First-principles data

r2SCAN-D4/SMD//B3LYP-D4 with 12 explicit outer waters gives the reaction [Ni(H2O)6]²⁺ + C2H4N4 ⇌ [Ni(C2H4N4)(H2O)5]²⁺ + H2O in aqueous solution (ligand, in any protonation state: 3-amino-1,2,4-triazole) (remark: the same calculation in ωB97M-V/SMD missed its lab check; the method's mean absolute error on like measurements is 1.9 log units) a log10 of the binding constant at 25 °C of 4.9.
PBE0-D3(BJ)/SMD//B3LYP-D4 with no outer waters predicts that the ligand substitution reaction [In(H2O)6]³⁺ + C2H4N4 → [In(C2H4N4)(H2O)5]³⁺ + H2O in water (ligand, in any protonation state: 3-amino-1,2,4-triazole) (remark: the same calculation in ωB97M-V/SMD missed its lab check; the method's mean absolute error on like measurements is 8.8 log units) has a log10 of the binding constant at 25 °C of 5.4.
ωB97M-V/SMD//B3LYP-D4 with no outer waters predicts that the reaction [Fe(H2O)6]²⁺ + C2H6O7P2²⁻ ⇌ [Fe(C2H6O7P2)(H2O)4] + 2 H2O in aqueous solution (ligand, in any protonation state: 1-hydroxyethane-1,1-diphosphonate) (remark: this method missed its lab check; the method's mean absolute error on like measurements is 8.1 log units) has a log10 of the binding constant at 25 °C of 14.0 and a standard Gibbs energy of reaction at 25 °C of -80.0 kJ/mol.
ωB97M-V/SMD//B3LYP-D4 with 12 explicit outer waters gives the formation of [Y(HPO4)(H2O)7]⁺ and H2O from [Y(H2O)8]³⁺ and HPO4²⁻ in aqueous solution (ligand, in any protonation state: phosphate) (remark: this method missed its lab check; the method's mean absolute error on like measurements is 1.8 log units) a log10 of the binding constant at 25 °C of 7.7 and a standard Gibbs energy of reaction at 25 °C of -44.1 kJ/mol.
r2SCAN-D4/SMD//B3LYP-D4 with no outer waters predicts that [VOCl(H2O)4]⁺ + Cl⁻ ⇌ [VOCl2(H2O)3] + H2O in water (remark: the same calculation in ωB97M-V/SMD missed its lab check; the method's mean absolute error on like measurements is 8.8 log units) has a log10 of the binding constant at 25 °C of 8.6.
r2SCAN-D4/SMD//B3LYP-D4 with 12 explicit outer waters predicts that the aqueous equilibrium [AlF5(H2O)]²⁻ + F⁻ ⇌ [AlF6]³⁻ + H2O (remark: the same calculation in ωB97M-V/SMD missed its lab check; the method's mean absolute error on like measurements is 1.9 log units) has a log10 of the binding constant at 25 °C of 0.4.
LC-ωPBE-D3(BJ)/SMD//B3LYP-D4 with no outer waters gives the aqueous equilibrium [Y(H2O)8]³⁺ + Cl⁻ ⇌ [YCl(H2O)7]²⁺ + H2O (remark: the same calculation in ωB97M-V/SMD missed its lab check; the method's mean absolute error on like measurements is 8.8 log units) a log10 of the binding constant at 25 °C of 6.1.
ωB97M-V/C-PCM//B3LYP-D4 with no outer waters predicts that the reaction [Fe(H2O)6]³⁺ + C3H6NO2⁻ ⇌ [Fe(C3H7NO2)(OH)(H2O)4]²⁺ + H2O in aqueous solution (ligand, in any protonation state: β-alaninate) (remark: the same calculation in ωB97M-V/SMD missed its lab check) has a log10 of the binding constant at 25 °C of 37.1.
ωB97M-V/SMD//B3LYP-D4 with no outer waters predicts that the formation of [CoF3(H2O)2]⁻ from [CoF2(H2O)4] and F⁻ in aqueous solution with release of 2 H2O (remark: this method missed its lab check; the method's mean absolute error on like measurements is 8.1 log units) has a log10 of the binding constant at 25 °C of 10.2 and a standard Gibbs energy of reaction at 25 °C of -58.2 kJ/mol.
PBE0-D3(BJ)/SMD//B3LYP-D4 with no outer waters gives the solution-phase equilibrium H3SiO4⁻ + [Ca(H2O)9]²⁺ ⇌ [Ca(H3SiO4)(H2O)6]⁺ + 3 H2O (solvent: water) (ligand, in any protonation state: silicate) (remark: the same calculation in ωB97M-V/SMD missed its lab check; the method's mean absolute error on like measurements is 8.8 log units) a log10 of the binding constant at 25 °C of 10.9.
ωB97M-V/SMD//B3LYP-D4 with no outer waters predicts that the complexation equilibrium [Ni(H2O)6]²⁺ + F⁻ ⇌ [NiF(H2O)5]⁺ + H2O in water (remark: this method missed its lab check; the method's mean absolute error on like measurements is 8.1 log units) has a log10 of the binding constant at 25 °C of 13.1 and a standard Gibbs energy of reaction at 25 °C of -74.9 kJ/mol.
ωB97M-V/SMD//B3LYP-D4 with 12 explicit outer waters gives the solution-phase equilibrium C3H6NO2⁻ + [Zn(H2O)6]²⁺ ⇌ [Zn(C3H6NO2)(H2O)4]⁺ + 2 H2O (solvent: water) (ligand, in any protonation state: β-alaninate) (remark: this method missed its lab check; the method's mean absolute error on like measurements is 1.8 log units) a log10 of the binding constant at 25 °C of 5.9 and a standard Gibbs energy of reaction at 25 °C of -34.0 kJ/mol.
r2SCAN-D4/SMD//B3LYP-D4 with 12 explicit outer waters gives the ligand substitution reaction [Ru(NH3)(H2O)5]³⁺ + NH3 → [Ru(NH3)2(H2O)4]³⁺ + H2O in water (remark: the same calculation in ωB97M-V/SMD missed its lab check; the method's mean absolute error on like measurements is 1.9 log units) a log10 of the binding constant at 25 °C of 7.2.
PBE0-D3(BJ)/SMD//B3LYP-D4 with 12 explicit outer waters gives the ligand substitution reaction [Al(H2O)6]³⁺ + C6H15NO3 → [Al(C6H16NO3)(OH)(H2O)4]³⁺ + H2O in water (ligand, in any protonation state: triethanolamine) (remark: the same calculation in ωB97M-V/SMD missed its lab check; the method's mean absolute error on like measurements is 2.2 log units) a log10 of the binding constant at 25 °C of 4.8.
r2SCAN-D4/SMD//B3LYP-D4 with no outer waters predicts that the aqueous complexation of the [Pb(HO2)(H2O)4]⁺ cation by the HO2⁻ anion to produce [Pb(HO2)(H2O2)(OH)] + 3 H2O (ligand, in any protonation state: peroxide) (remark: the same calculation in ωB97M-V/SMD missed its lab check; the method's mean absolute error on like measurements is 8.8 log units) has a log10 of the binding constant at 25 °C of 12.3.
ωB97M-V/SMD//B3LYP-D4 with 12 explicit outer waters plus a DLPNO-CCSD(T) correction found without them predicts that the aqueous equilibrium [In(H2O)6]³⁺ + H2PO2⁻ ⇌ [In(H2PO2)(H2O)5]²⁺ + H2O (ligand, in any protonation state: hypophosphite) (remark: the same calculation in ωB97M-V/SMD missed its lab check; the method's mean absolute error on like measurements is 2.3 log units) has a log10 of the binding constant at 25 °C of 5.2.
ωB97M-V/C-PCM//B3LYP-D4 with no outer waters predicts that the reaction [Sn(H2O)5]²⁺ + H2PO4⁻ ⇌ [Sn(H2PO4)(H2O)4]⁺ + H2O in aqueous solution (ligand, in any protonation state: phosphate) (remark: the same calculation in ωB97M-V/SMD missed its lab check) has a log10 of the binding constant at 25 °C of 14.5.
ωB97M-V/SMD//B3LYP-D4 with 12 explicit outer waters gives the aqueous equilibrium [Fe(CN)3(H2O)3]⁻ + CN⁻ ⇌ [Fe(CN)4(H2O)2]²⁻ + H2O (ligand, in any protonation state: cyanide) (remark: this method missed its lab check; the method's mean absolute error on like measurements is 1.8 log units; a species may have a lower form) a log10 of the binding constant at 25 °C of 5.3 and a standard Gibbs energy of reaction at 25 °C of -30.1 kJ/mol.
r2SCAN-D4/SMD//B3LYP-D4 with 12 explicit outer waters gives the complexation equilibrium [TiF(H2O)5]²⁺ + F⁻ ⇌ [TiF2(H2O)4]⁺ + H2O in water (remark: the same calculation in ωB97M-V/SMD missed its lab check; the method's mean absolute error on like measurements is 1.9 log units) a log10 of the binding constant at 25 °C of 5.4.
r2SCAN-D4/SMD//B3LYP-D4 with 12 explicit outer waters predicts that the aqueous equilibrium [Ni(H2O)6]²⁺ + C3H4N2 ⇌ [Ni(C3H4N2)(H2O)5]²⁺ + H2O (ligand, in any protonation state: imidazole) (remark: the same calculation in ωB97M-V/SMD missed its lab check; the method's mean absolute error on like measurements is 1.9 log units) has a log10 of the binding constant at 25 °C of 4.7.
r2SCAN-D4/SMD//B3LYP-D4 with no outer waters gives the aqueous equilibrium [Cu(H2O)6]²⁺ + C2H4NO2⁻ ⇌ [Cu(C2H4NO2)(H2O)3]⁺ + 3 H2O (ligand, in any protonation state: acetohydroxamate) (remark: the same calculation in ωB97M-V/SMD missed its lab check; the method's mean absolute error on like measurements is 8.8 log units) a log10 of the binding constant at 25 °C of 23.4.
ωB97M-V/C-PCM//B3LYP-D4 with no outer waters gives the aqueous equilibrium [Cu(H2O)4]⁺ + C5H5N ⇌ [Cu(C5H5N)(H2O)2]⁺ + 2 H2O (ligand, in any protonation state: pyridine) (remark: the same calculation in ωB97M-V/SMD missed its lab check) a log10 of the binding constant at 25 °C of 4.8.
PBE0-D3(BJ)/SMD//B3LYP-D4 with no outer waters gives the reaction [Fe(H2O)6]³⁺ + CH3S⁻ ⇌ [Fe(CH3S)(H2O)5]²⁺ + H2O in aqueous solution (ligand, in any protonation state: methanethiolate) (remark: the same calculation in ωB97M-V/SMD missed its lab check; the method's mean absolute error on like measurements is 8.8 log units; a ligand is largely a radical, so the oxidation state is only formal) a log10 of the binding constant at 25 °C of 31.3.
PBE0-D3(BJ)/SMD//B3LYP-D4 with 12 explicit outer waters predicts that the aqueous ligand substitution [PbCl3(H2O)]⁻ + Cl⁻ → [PbCl4]²⁻ + H2O (remark: the same calculation in ωB97M-V/SMD missed its lab check; the method's mean absolute error on like measurements is 2.2 log units; a species may have a lower form) has a log10 of the binding constant at 25 °C of -1.1.